First-principles data

The (100) surface of PdCs2S2 (space group Cmc21) (3.7 Å thick layer) was studied in PBEsol, where its γ_surf equals 0.52 J/m2.
The (100) surface of Ni5Co4 (space group I4/mmm) (7.4 Å thick layer) was studied in HSE06 (remark: doubtful: it includes the strain energy of another functional's geometry), where its γ_surf equals 1.90 J/m2.
The (100) surface of CaGa3Al (space group I4mm) (6.5 Å film) was studied in PET-OMat-S (machine-learned potential), where its γ_surf equals 0.64 J/m2.
The (11-20) surface of IrKS2 (space group P-3m1) (11.0 Å thick layer) was studied in MS-PBEl (remark: doubtful: it includes the strain energy of another functional's geometry), where its γ_surf equals 0.75 J/m2.
The (110) surface of Sn3ZnMg4 (space group P4/mmm) (6.8 Å thick layer) was studied in r²SCAN+D3(BJ)-ATM, where its γ_surf equals 0.67 J/m2.
The (110) surface of zircon-type CrYO4 (7.5 Å thick layer) was studied in r2SCAN, where its γ_surf equals 0.80 J/m2.
The (001) surface of Sn4Au5 (space group I4/m) (8.1 Å thick layer) was studied in OFR2 (remark: doubtful: it includes the strain energy of another functional's geometry), where its γ_surf equals 0.54 J/m2.
Within PBEsol, the (110) surface of PdW4Ta5 (space group P4/mmm) (9.1 Å thick layer) is found to have a γ_surf of 2.88 J/m2.
The (100) surface of ordered Cd0.2Zn0.8Te (space group I-4) (9.7 Å thick layer) was studied in WC (remark: doubtful: it includes the strain energy of another functional's geometry), where its γ_surf equals 0.66 J/m2.
The (100) surface of MoV2O6 (space group P42/mnm) (4.7 Å thick layer) was studied in HSE06 (remark: doubtful: it includes the strain energy of another functional's geometry), where its γ_surf equals 0.73 J/m2.
The (10-10) surface of Ni5Pt (space group P-3m1) (6.6 Å thick layer) was studied in PET-OMat-S (machine-learned potential), where its γ_surf equals 2.07 J/m2.
Within vdW-DF2, the (110) surface of CuCo3Nb2 (space group Ama2) (8.5 Å thick layer) (remark: doubtful: it includes the strain energy of another functional's geometry) is found to have a γ_surf of 1.92 J/m2.
The (010) surface of Mg6SSe5 (space group C2/m) (17.2 Å thick layer) was studied in HSE06, where its γ_surf equals 0.74 J/m2.
Within HSE06, the (110) surface of Mo2Nb2CN3 (space group P2/m) (5.1 Å thick layer) (remark: doubtful: it includes the strain energy of another functional's geometry) is found to have a γ_surf of 2.50 J/m2.
Within HSEsol, the (100) surface of Al3PdSr (space group I4mm) (8.7 Å thick layer) (remark: doubtful: it includes the strain energy of another functional's geometry) is found to have a γ_surf of 1.13 J/m2.
Within MACE-MPA-0 (machine-learned potential), the (11-20) surface of Mo2Ru3Ni (space group P-6m2) (8.2 Å film) is found to have a γ_surf of 2.66 J/m2.
Within PBEsol, the (110) surface of Ba2SrGa (space group P4/mmm) (11.6 Å film) is found to have a γ_surf of 0.44 J/m2.
The (100) surface of PtLa3Te2 (space group I4/mmm) (8.9 Å thick layer) was studied in rev-vdW-DF2 (remark: doubtful: it includes the strain energy of another functional's geometry), where its γ_surf equals 0.88 J/m2.
Within EAM (force field), the (111) surface of Fe3W (space group Pm-3m) (6.2 Å thick layer) is found to have a γ_surf of 1.86 J/m2.
Within PET-OMat-S (machine-learned potential), the (100) surface of TaB (space group Cmcm) (4.9 Å thick layer) is found to have a γ_surf of 3.83 J/m2.
Within HSE06, the (010) surface of WVAsP (space group Pmn21) (5.7 Å thick layer) (remark: doubtful: it includes the strain energy of another functional's geometry) is found to have a γ_surf of 2.26 J/m2.
The (110) surface of TiNi2Sn (space group Fm-3m) (8.5 Å film) was studied in r2SCAN, where its γ_surf equals 1.56 J/m2.
The (100) surface of IrFeYSi2 (space group I-4m2) (8.0 Å thick layer) was studied in HSE06 (remark: doubtful: it includes the strain energy of another functional's geometry), where its γ_surf equals 1.61 J/m2.
The (100) surface of PdNb2 (space group Fmmm) (3.6 Å thick layer) was studied in PBEsol, where its γ_surf equals 2.54 J/m2.